Calculated properties

When LaCu3Fe4O12 (Im-3) is calculated with r2SCAN+U, the net spin moment is 0.00 μB/atom.

We ran DFT-r2SCAN on barium aluminum niobate (21-30) (P63mc) and found that its surface energy per unit area is 1.03 J/m².

When NaTi5O4 (R3m) is calculated with r2SCAN+rVV10, the net spin moment is 0.03 μB/atom.

When Cs2AgScCl6 (Fm-3m) is calculated with DD-RSH-CAM with spin-orbit coupling, the theoretical DD-RSH-CAM minimum direct gap minus fundamental gap is 0.07 eV.